According to GGA-PBEsol, tetragonal In1 Mn3 Pd4 (I4/mmm, tetragonal) (at 2 GPa) (remark: not the ground state) has a density of states within about 0.2 eV of the Fermi level of 0.486 states/eV per atom, a spin polarisation near the Fermi level of -35.65 %, a largest spin moment on one atom of 3.856 μB, a magnetocrystalline anisotropy (positive for an easy axis) of -0.086 meV/atom, a magnetocrystalline anisotropy per volume (positive for an easy axis) of -0.930 MJ/m³ and an orbital moment of the most magnetic element of 0.012 μB. At the LDA level, tetragonal Al5 Rh1 Ti4 (P4/mmm, tetragonal) shows a density of states within about 0.2 eV of the Fermi level of 0.822 states/eV per atom. At the mBEEF level, tetragonal Al2 La4 O1 (I4/mmm, tetragonal) (on the lattice of La4In2O) shows a density of states within about 0.2 eV of the Fermi level of 0.518 states/eV per atom. At the MGGAC level, orthorhombic Hg1 Pb1 Sn2 Te4 (Cmmm, orthorhombic) shows a density of states within about 0.2 eV of the Fermi level of 0.120 states/eV per atom.